First-principles data

bare (100) face of TiN, surface Ti atom (bonded to H and 5 N; 0.1 Å below the adsorbate-free surface's top heavy atom) beside intact adsorbed SiH(NMe2)3, coverage = 0.86/nm2 | r2SCAN+rVV10 | Ti–H bond length 1.86 angstrom | d_min(Ti–N) 2.05 angstrom | largest bond length d(Ti–N) 2.23 angstrom
clean C54 TiSi₂(001) surface, surface Ti atom (bonded to H and 7 Si, and to C and Ga of the adsorbate; level with the adsorbate-free surface's top heavy atom) beside reacted GaMe3 (split into C2H6Ga (on Si and Ti) and CH3 (on Si and Ti)), coverage = 0.64/nm2 | r2SCAN+rVV10 (remark: the thin slab distorts; the surface is metastable, as it has a lower form; other products may be lower) | Ti–H bond length 2.20 angstrom | d_min(Ti–Si) 2.52 angstrom | largest bond length d(Ti–Si) 2.88 angstrom | interatomic distance of the Ti-C bond (substrate to adsorbate) 2.76 angstrom | interatomic distance of the Ti-Ga bond (substrate to adsorbate) 2.93 angstrom